Computed values

## MnPdO2 (R-3m)
PET-OMat-S (machine-learned potential) results
mean atomic volume: 12 Å³ per atom